Simulation summary

Compound	Symmetry	Case	Functional	Remark	Result
manganese aluminium boride MAB phase	-	-1% uniaxial strain parallel to [100]	PBEsol+DMFT	-	largest long-lived d-shell local moment in the paramagnetic state 0.493 μB; largest instantaneous d-electron local moment 1.870 μB; mass enhancement m*/m 1.643
tetragonal PtRhAl₂	I-4m2, #119	-	PBEsol+DMFT	-	largest long-lived d-shell local moment in the paramagnetic state 0.041 μB; largest instantaneous d-electron local moment 1.121 μB; mass enhancement m*/m 1.054
RuPt2	Immm	-	PBEsol+DMFT	-	largest long-lived d-shell local moment in the paramagnetic state 0.367 μB; largest instantaneous d-electron local moment 1.633 μB; mass enhancement m*/m 1.204
tetragonal CoMn₃Ni₄	P4/mmm, #123	+2.4% uniaxial strain parallel to [110]	PBEsol+DMFT	not the ground state	largest long-lived d-shell local moment in the paramagnetic state 2.426 μB; largest instantaneous d-electron local moment 2.940 μB
hexagonal SrRh₃Ga₂	P6/mmm, #191	-	PBEsol+DMFT	-	largest long-lived d-shell local moment in the paramagnetic state 0.058 μB; largest instantaneous d-electron local moment 1.134 μB; mass enhancement m*/m 1.117
Ti3NbPdPt	I4/mmm	-	PBEsol+DMFT	-	largest long-lived d-shell local moment in the paramagnetic state 0.262 μB; largest instantaneous d-electron local moment 1.768 μB; mass enhancement m*/m 1.189
tetragonal Al₅Ni	P4/mmm, #123	-	PBEsol+DMFT	-	largest long-lived d-shell local moment in the paramagnetic state 0.045 μB; largest instantaneous d-electron local moment 0.949 μB; mass enhancement m*/m 1.049
trigonal Sr₃FeNb₂O₉	P-3m1, #164	-	PBEsol+DMFT	-	largest long-lived d-shell local moment in the paramagnetic state 3.781 μB; largest instantaneous d-electron local moment 3.818 μB